Simulation summary

HfZrO₄ (space group No. 7), N_O–F_O, polar orthorhombic phase, Hf and Zr in alternate (001) planes, charge -1, spin 1/2, on the O site with 1 Hf and 2 Zr at a mean 2.11 Å and the O site with 2 Hf and 2 Zr at a mean 2.19 Å, about C1 symmetry, nucleus: Hf with 7 O at 2.06 to 2.23 Å, 3.38 Å from the atom with the most spin by DD-PBE0 on HSE06 geometries → net spin on the atom (in its Voronoi cell) 0.020 electrons
monoclinic HfO2 (space group P21/c), Al on Hf's site next to Nb on Hf's site, charge -1, spin 1/2, about C1 symmetry, nucleus: Hf with 7 O at 2.04 to 2.26 Å, 3.47 Å from the atom with the most spin by HSE06 → net spin on the atom (in its Voronoi cell) 0.004 electrons, net d spin on the atom (in its PAW sphere) 0.003 electrons
zinc-blende GaP, Hᵢ–N_P, charge 0, spin 1/2, about C3v symmetry, nucleus: P with 4 Ga at 2.33 to 2.36 Å, 2.33 Å from the atom with the most spin, mean of 3 alike by DD-PBE0 on HSE06 geometries → net spin on the atom (in its Voronoi cell) 0.050 electrons
diamond cubic Si (space group Fd-3m), As on Si's site next to Se on Si's site, charge 0, spin 1/2, about C3v symmetry, nucleus: Si with 3 Si at 2.33 to 2.34 Å and 1 Se at 2.41 Å, with the most spin, mean of 3 alike by PBEsol on HSE06 geometries (remark: probably depends on the cell's size) → net spin on the atom (in its Voronoi cell) 0.083 electrons
anatase TiO2 (space group I41/amd), Mn on Ti's site, charge 0, spin 3/2, about D2d symmetry, nucleus: Ti with 6 O at 1.91 to 1.99 Å, 3.02 Å from the atom with the most spin, mean of 4 alike by HSE06 → net spin on the atom (in its Voronoi cell) 0.006 electrons, net s spin on the atom (in its PAW sphere) 0.001 electrons, net p spin on the atom (in its PAW sphere) 0.001 electrons, net d spin on the atom (in its PAW sphere) 0.005 electrons
4H-SiC, substitutional vanadium on the silicon site complexed with substitutional phosphorus on the silicon site, 4H polytype, charge 0, spin 1, on the quasi-cubic site of Si and the quasi-cubic site of Si, about C1 symmetry, nucleus: V with 4 C at 2.01 to 2.06 Å, part of the defect and with the most spin by r2SCAN on HSE06 geometries → net spin on the atom (in its Voronoi cell) 1.809 electrons
monoclinic ZrO₂, Si_Zr–Nb_Zr, charge 0, spin 1/2, about C1 symmetry, nucleus: Si with 4 O at 1.64 to 1.72 Å, part of the defect, 3.8 Å from the atom with the most spin by DD-PBE0 on HSE06 geometries → net spin on the atom (in its Voronoi cell) 0.001 electrons
tetragonal HfSiO₄ (space group No. 141), Hᵢ–Si_Hf, charge +2, spin 1/2, about C1 symmetry, nucleus: Si with 4 O at 1.58 to 1.67 Å, 1.67 Å from the atom with the most spin by DD-PBE0 on HSE06 geometries → net spin on the atom (in its Voronoi cell) -0.012 electrons
diamond (C), Cd_C defect, charge -1, spin 1/2, about C3v symmetry, nucleus: Cd with 12 C at 1.90 to 2.60 Å, part of the defect, 1.94 Å from the atom with the most spin by DD-PBE0 on HSE06 geometries → net spin on the atom (in its Voronoi cell) 0.120 electrons
α-quartz SiO₂, Hf_Si–C_Si, charge +1, spin 1/2, about C1 symmetry, nucleus: Hf with 4 O at 1.89 to 2.04 Å, part of the defect, 2.94 Å from the atom with the most spin by HSE06 → net spin on the atom (in its Voronoi cell) -0.002 electrons, net d spin on the atom (in its PAW sphere) -0.001 electrons
sinoite (Si₂N₂O), N_O–B_Si, charge 0, spin 1, about C1 symmetry, nucleus: Si with 4 N at 1.70 to 1.80 Å, 1.8 Å from the atom with the most spin by DD-PBE0 on HSE06 geometries → net spin on the atom (in its Voronoi cell) 0.004 electrons
hexagonal La2O3 (space group P-3m1), Zr on La's site next to a vacancy of O, charge -2, spin 3/2, on the O site with 4 La at a mean 2.39 Å, about C3v symmetry, nucleus: La with 7 O at 2.36 to 2.79 Å, 3.7 Å from the atom with the most spin by HSE06 → net spin on the atom (in its Voronoi cell) 0.148 electrons, net s spin on the atom (in its PAW sphere) 0.004 electrons, net p spin on the atom (in its PAW sphere) 0.009 electrons, net d spin on the atom (in its PAW sphere) 0.038 electrons, net f spin on the atom (in its PAW sphere) 0.018 electrons
bixbyite Y₂O₃, Hf_Y–F_O, charge -2, spin 1, on the Y site with 6 O at a mean 2.28 Å, about C1 symmetry, nucleus: F with 4 Y at 2.28 to 2.43 Å and 3 O at 2.56 to 2.61 Å, part of the defect, 4.16 Å from the atom with the most spin by r2SCAN on HSE06 geometries → net spin on the atom (in its Voronoi cell) 0.028 electrons
zinc-blende SiGe, Fᵢ–B_Ge, an ordered alloy, charge -1, spin 1/2, about Cs symmetry, nucleus: Si with 4 Ge at 2.35 to 2.40 Å, 2.35 Å from the atom with the most spin by r2SCAN on HSE06 geometries (remark: this charge is never the stable one; probably depends on the cell's size) → net spin on the atom (in its Voronoi cell) 0.037 electrons
monoclinic Ga₂O₃, Li_Ga–Al_Ga, charge +1, spin 3/2, on the Ga site with 4 O at a mean 1.84 Å and the Ga site with 6 O at a mean 2.00 Å, about C1 symmetry, nucleus: Ga with 4 O at 1.82 to 1.89 Å, 3.64 Å from the atom with the most spin by r2SCAN on HSE06 geometries (remark: the ground state is unsure) → net spin on the atom (in its Voronoi cell) -0.007 electrons
cubic GaAs, O_As–As_Ga, charge 0, spin 1/2, about C3v symmetry, nucleus: Ga with 4 As at 2.45 to 2.49 Å, 6.82 Å from the atom with the most spin, mean of 6 alike by PBEsol on HSE06 geometries (remark: this charge is never the stable one; the cell is far too small for this state) → net spin on the atom (in its Voronoi cell) 0.013 electrons